First-principles data

trigonal intermetallic Pt2AuAg3 (P-3m1) / r2SCAN meta-GGA / computed band gap: 0.00 eV
cubic At1 K2 La1 O6 (Fm-3m), (1 1 0) slab, 6.1 Å thick film / HSE06 hybrid DFT / computed band gap: 2.78 eV
hexagonal intermetallic HfV6Sn6 (P6/mmm) / HSE06 hybrid DFT / computed band gap: 0.00 eV
InGa4P5 (R3m), (11-20) surface, 3.9 Å film / DFT (PBEsol) / computed band gap: 1.78 eV
monoclinic Cs8 S2 Se1 Te1 (C2/m) / B3PW91 / computed band gap: 3.13 eV
orthorhombic Al1 P3 Si1 (Pnma), (1 0 0) slab, 5.9 Å thick film / HSE06 hybrid DFT (remark: doubtful: the cells may differ in a second way, such as a distortion that only some of them made, so their differences needn't come from the stated change) / computed band gap: 1.77 eV
tetragonal intermetallic FePt4Pd (P4/mmm), (1 1 0) slab, 5.8 Å thick film / r2SCAN meta-GGA / computed band gap: 0.00 eV
tetragonal Ni4Si (nickel silicide) (I4/m) / PBEsol+DMFT / computed band gap: 0.00 eV
BaSr3Pt4In8 (Cm) / r2SCAN meta-GGA / computed band gap: 0.00 eV
tetragonal Al1 As2 In2 N1 (I-4m2), (1 0 0) slab, 5.9 Å thick film / r2SCAN+D3(BJ) / computed band gap: 0.18 eV
orthorhombic LaFeSi2 (lanthanum iron silicide) (Cmcm), (0 0 1) slab, 4.0 Å thick film / HSE12s / computed band gap: 0.00 eV
hexagonal C2 N2 Nb1 Ta3 (P-6m2), (11-20) slab, 4.5 Å thick film / r2SCAN meta-GGA / computed band gap: 0.00 eV
rhombohedral Pd3Se2 (palladium selenide) (R32) / HSE06 hybrid DFT / computed band gap: 0.00 eV
cubic intermetallic HfZrRuRh (F-43m), (1 1 0) slab, 9.1 Å thick film / HISS+SOC / computed band gap: 0.00 eV
cubic intermetallic TiVMoCo (F-43m), (1 1 0) slab, 6.3 Å thick film / HSE06 hybrid DFT / computed band gap: 0.00 eV
orthorhombic Ba3SnTe4 (barium tin telluride) (Pmm2) / PBEsol0 / computed band gap: 2.16 eV
monoclinic Hf2 S4 Se2 Zr1 (C2) / HSE06+D3 / computed band gap: 1.60 eV
monoclinic BaLaAgS3 (barium lanthanum silver sulfide) (P21/m), (0 1 0) slab, 8.5 Å thick film / HSE06 hybrid DFT / computed band gap: 2.75 eV
monoclinic CuVO3 (copper vanadium oxide) (Cm), (0 1 0) slab, 9.4 Å thick film / HSE06 hybrid DFT / computed band gap: 0.65 eV
tetragonal intermetallic Pt12Co2Ni (I4/m) / r2SCAN meta-GGA / computed band gap: 0.00 eV
rhombohedral intermetallic Mo3Co3Al2 (R32), (10-10) slab, 10.0 Å thick film / HSE12s / computed band gap: 0.00 eV
BaAg2Ge2 (barium silver germanide), (100) thin film, ≈9-Å-thick layer / HSE06 hybrid DFT / computed band gap: 0.00 eV
monoclinic Au5Ga2Ge2 (gold gallium germanide) (C2/m), (1 1 0) slab, 10.5 Å thick film / DFT (PBEsol) / computed band gap: 0.00 eV
monoclinic AuSnAs (gold tin arsenide) (C2), (1 0 0) slab, 13.3 Å thick film / OFR2 / computed band gap: 0.00 eV